DFT results

Cu2Co2PtAl5 [C2/m]; DFT-r2SCAN (remark: doubtful: it includes the strain energy of another functional's geometry); heat of formation -0.52 eV per atom
C20H16Br2 [#2], +1.6% biaxial strain in the (001) plane, other dimensions held; r2SCAN+rVV10 (remark: doubtful); hole effective mass (harmonic mean over directions) 5.543 mₑ